Calculated properties

According to r²SCAN+rVV10, B1 Ba2 Br2 Ir2 in I4/mmm, No. 139 (remark: the magnetic order is undecided) has a largest atomic moment of 0.12 μB, a magnetisation of 0.02 T, a size of the spin polarisation at Fermi level of 41 % and a lead of parallel spins over the best other order of 2 meV per magnetic atom.
At the r2SCAN level, Co3 La1 in C2/m, No. 12 shows a volume of 16.0 Å³/atom.